Simulation summary

RhSiTe3 (space group R-3) was studied in r2SCAN+rVV10 shifted to the HSE06 gap, where its long-wavelength refractive index equals 3.77, its optical permittivity ε<sub>opt</sub> equals 14.2, its refractive index n (λ = 589 nm) equals 4.29, its birefringence Δn at long wavelengths equals 0.455, its refractive-index anisotropy at 589 nm equals 1.305 and its direct absorption edge (α = 1 μm⁻¹) equals 1.40 eV.
Within r2SCAN shifted to the HSE06 gap, Ca1 F7 Sr2 (space group C2/m) is found to have a long-wavelength refractive index of 1.81, an optical permittivity ε<sub>opt</sub> of 3.29, a refractive index n (λ = 589 nm) of 1.71, a birefringence Δn at long wavelengths of 0.515, a refractive-index anisotropy at 589 nm of 0.711 and a direct absorption edge (α = 1 μm⁻¹) of 1.60 eV.
Within r2SCAN+rVV10 shifted to the HSE06 gap, C<sub>16</sub>H<sub>14</sub>N<sub>2</sub>OS (space group P2<sub>1</sub>) is found to have a long-wavelength refractive index of 1.85, an optical permittivity ε<sub>opt</sub> of 3.43, a refractive index n (λ = 589 nm) of 1.97, a birefringence Δn at long wavelengths of 0.253, a refractive-index anisotropy at 589 nm of 0.422 and a direct absorption edge (α = 1 μm⁻¹) of 2.65 eV.
Ni1 O6 Po1 Ra2 (space group R-3m) was studied in r2SCAN+U shifted to the HSE06 gap, where its long-wavelength refractive index equals 2.19, its optical permittivity ε<sub>opt</sub> equals 4.81, its refractive index n (λ = 589 nm) equals 2.43, its birefringence Δn at long wavelengths equals 0.058, its refractive-index anisotropy at 589 nm equals 0.082 and its direct absorption edge (α = 1 μm⁻¹) equals 2.23 eV.
Within r2SCAN+U shifted to the HSE06 gap, βI-Li<sub>2</sub>CoSiO<sub>4</sub> is found to have a long-wavelength refractive index of 1.68, an optical permittivity ε<sub>opt</sub> of 2.83, a refractive index n (λ = 589 nm) of 1.70, a birefringence Δn at long wavelengths of 0.016, a refractive-index anisotropy at 589 nm of 0.018 and a V<sub>d</sub> of 50.
Zn5Se4S (space group P3m1) was studied in r2SCAN shifted to the HSE06 gap, where its long-wavelength refractive index equals 2.42, its optical permittivity ε<sub>opt</sub> equals 5.84, its refractive index n (λ = 589 nm) equals 2.56, its birefringence Δn at long wavelengths equals 0.020, its refractive-index anisotropy at 589 nm equals 0.020 and its direct absorption edge (α = 1 μm⁻¹) equals 2.57 eV.
C14H10O2N2Cl2 (space group P-1) was studied in r2SCAN+rVV10 shifted to the HSE06 gap, where its long-wavelength refractive index equals 1.99, its optical permittivity ε<sub>opt</sub> equals 3.98, its refractive index n (λ = 589 nm) equals 2.21, its birefringence Δn at long wavelengths equals 0.894, its refractive-index anisotropy at 589 nm equals 1.297 and its direct absorption edge (α = 1 μm⁻¹) equals 2.72 eV.
Within r2SCAN+rVV10 shifted to the HSE06 gap, C12H26N8O10Pt (space group P-1) is found to have a long-wavelength refractive index of 1.71, an optical permittivity ε<sub>opt</sub> of 2.91, a refractive index n (λ = 589 nm) of 1.74, a birefringence Δn at long wavelengths of 0.209, a refractive-index anisotropy at 589 nm of 0.228 and a V<sub>d</sub> of 28.
Hf1 N4 Sr4 (space group P-1) was studied in r2SCAN shifted to the HSE06 gap, where its long-wavelength refractive index equals 2.34, its optical permittivity ε<sub>opt</sub> equals 5.45, its refractive index n (λ = 589 nm) equals 2.54, its birefringence Δn at long wavelengths equals 0.071, its refractive-index anisotropy at 589 nm equals 0.135 and its direct absorption edge (α = 1 μm⁻¹) equals 2.49 eV.
Br1 Cl4 Co1 Ga1 (space group P-1) was studied in r2SCAN+U+rVV10 shifted to the HSE06 gap, where its long-wavelength refractive index equals 1.78, its optical permittivity ε<sub>opt</sub> equals 3.17, its refractive index n (λ = 589 nm) equals 1.81, its birefringence Δn at long wavelengths equals 0.067, its refractive-index anisotropy at 589 nm equals 0.075 and its V<sub>d</sub> equals 32.
Ca1 P2 Pb2 (space group P6<sub>3</sub>/mmc) was studied in r2SCAN+rVV10 shifted to the HSE06 gap, where its long-wavelength refractive index equals 3.27, its optical permittivity ε<sub>opt</sub> equals 10.7, its refractive index n (λ = 589 nm) equals 3.98, its birefringence Δn at long wavelengths equals 0.181, its refractive-index anisotropy at 589 nm equals 0.832 and its direct absorption edge (α = 1 μm⁻¹) equals 1.23 eV.
C<sub>8</sub>H<sub>6</sub>Br<sub>2</sub>Cl<sub>2</sub>CuN<sub>4</sub> (space group P2<sub>1</sub>/c) was studied in r2SCAN+rVV10 shifted to the HSE06 gap, where its long-wavelength refractive index equals 1.87, its optical permittivity ε<sub>opt</sub> equals 3.48, its refractive index n (λ = 589 nm) equals 1.93, its birefringence Δn at long wavelengths equals 0.275, its refractive-index anisotropy at 589 nm equals 0.281 and its direct absorption edge (α = 1 μm⁻¹) equals 2.75 eV.
Within r2SCAN+rVV10 shifted to the HSE06 gap, RuMo2Te4 (space group P1) is found to have a long-wavelength refractive index of 4.65, an optical permittivity ε<sub>opt</sub> of 21.6, a refractive index n (λ = 589 nm) of 4.13, a birefringence Δn at long wavelengths of 0.411, a refractive-index anisotropy at 589 nm of 0.394 and a direct absorption edge (α = 1 μm⁻¹) of 0.70 eV.
Within r2SCAN+rVV10 shifted to the HSE06 gap, Rb3NaTh3S8 (space group R-3m) is found to have a long-wavelength refractive index of 2.13, an optical permittivity ε<sub>opt</sub> of 4.52, a refractive index n (λ = 589 nm) of 2.23, a birefringence Δn at long wavelengths of 0.138, a refractive-index anisotropy at 589 nm of 0.175 and a V<sub>d</sub> of 14.
Within r2SCAN+rVV10 shifted to the HSE06 gap, C<sub>13</sub>H<sub>14</sub>BrNO<sub>3</sub>S (space group P-1) is found to have a long-wavelength refractive index of 1.76, an optical permittivity ε<sub>opt</sub> of 3.10, a refractive index n (λ = 589 nm) of 1.80, a birefringence Δn at long wavelengths of 0.284, a refractive-index anisotropy at 589 nm of 0.318 and a V<sub>d</sub> of 27.
Cs2RbRhF6 (space group Fm-3m) was studied in r2SCAN shifted to the HSE06 gap, where its long-wavelength refractive index equals 1.55, its optical permittivity ε<sub>opt</sub> equals 2.40, its refractive index n (λ = 589 nm) equals 1.56, its V<sub>d</sub> equals 69, its direct absorption edge (α = 1 μm⁻¹) equals 7.84 eV and its computed excess of the optical onset over the energy gap equals 3.15 eV.
Dy1 Er3 Li4 S8 (space group R-3m) was studied in r2SCAN shifted to the HSE06 gap, where its long-wavelength refractive index equals 2.32, its optical permittivity ε<sub>opt</sub> equals 5.40, its refractive index n (λ = 589 nm) equals 2.44, its birefringence Δn at long wavelengths equals 0.096, its refractive-index anisotropy at 589 nm equals 0.118 and its V<sub>d</sub> equals 15.
Within r2SCAN shifted to the HSE06 gap, O1 P1 Y1 Zn1 (space group P4/nmm) is found to have a long-wavelength refractive index of 2.84, an optical permittivity ε<sub>opt</sub> of 8.07, a refractive index n (λ = 589 nm) of 3.09, a birefringence Δn at long wavelengths of 0.177, a refractive-index anisotropy at 589 nm of 0.259 and a direct absorption edge (α = 1 μm⁻¹) of 3.19 eV.
Co1 Cr1 Mg1 S4 (space group Imma) was studied in r2SCAN shifted to the HSE06 gap, where its long-wavelength refractive index equals 2.81, its optical permittivity ε<sub>opt</sub> equals 7.91, its refractive index n (λ = 589 nm) equals 3.28, its birefringence Δn at long wavelengths equals 0.109, its refractive-index anisotropy at 589 nm equals 0.175 and its direct absorption edge (α = 1 μm⁻¹) equals 2.18 eV.
Within r2SCAN+rVV10 shifted to the HSE06 gap, Ba1 La2 Se4 (space group I-42d) is found to have a long-wavelength refractive index of 2.69, an optical permittivity ε<sub>opt</sub> of 7.22, a refractive index n (λ = 589 nm) of 2.93, a birefringence Δn at long wavelengths of 0.017, a refractive-index anisotropy at 589 nm of 0.030 and a direct absorption edge (α = 1 μm⁻¹) of 2.79 eV.
Within r2SCAN shifted to the HSE06 gap + spin-orbit coupling, Ge1 Hg2 Te4 (space group I-4) is found to have a long-wavelength refractive index of 3.62, an optical permittivity ε<sub>opt</sub> of 13.1, a refractive index n (λ = 589 nm) of 3.95, a birefringence Δn at long wavelengths of 0.096, a refractive-index anisotropy at 589 nm of 0.079 and a direct absorption edge (α = 1 μm⁻¹) of 0.55 eV.
I1 O6 Sr2 Tl1 (space group R3) was studied in r2SCAN shifted to the HSE06 gap, where its long-wavelength refractive index equals 1.93, its optical permittivity ε<sub>opt</sub> equals 3.72, its refractive index n (λ = 589 nm) equals 1.99, its birefringence Δn at long wavelengths equals 0.025, its refractive-index anisotropy at 589 nm equals 0.025 and its V<sub>d</sub> equals 20.
Within r2SCAN shifted to the HSE06 gap, Ag2 La2 O2 S1 Te1 (space group P4mm) is found to have a long-wavelength refractive index of 2.61, an optical permittivity ε<sub>opt</sub> of 6.80, a refractive index n (λ = 589 nm) of 2.86, a birefringence Δn at long wavelengths of 0.040, a refractive-index anisotropy at 589 nm of 0.000 and a direct absorption edge (α = 1 μm⁻¹) of 2.08 eV.
Within r2SCAN+rVV10 shifted to the HSE06 gap, C<sub>17</sub>H<sub>16</sub>N<sub>2</sub>O<sub>4</sub> (space group P-1) is found to have a long-wavelength refractive index of 1.74, an optical permittivity ε<sub>opt</sub> of 3.02, a refractive index n (λ = 589 nm) of 1.78, a birefringence Δn at long wavelengths of 0.349, a refractive-index anisotropy at 589 nm of 0.395 and a V<sub>d</sub> of 24.